We ran r²SCAN+rVV10 on the band of the rock of CH3 bonded to Si (the highest in wavenumber of 3 such; 3 modes per cell) at the reacting site after the step N-H* + SiMe3(NMe2) → N-SiMe3* + HNMe2 on NH2/H-terminated AlN(10-10) (one NH2 on each surface Al, one H on each surface N) (computational cell 0.9 nm² in area) (remark: the product may have lower forms) and found that its relative contribution of the named vibration to the band is 79 %.

We ran r²SCAN+rVV10 on a polar Pca2_1 HfO2(001) slab between the O faces of two IrO2(100) electrodes shorted together (8 cation planes thick, rutile IrO2 strained to fit the film, abrupt single-domain model, polarization counted from cubic fluorite, planes counted from the interface that the polarization points away from) (remark: not checked against measurements; the electrode is strained by up to 5.1%; the film became distorted at an interface) and found that its mean Bader charge per cation in cation plane 7 is 2.65 e and its mean Bader charge per cation in cation plane 8 is 2.62 e.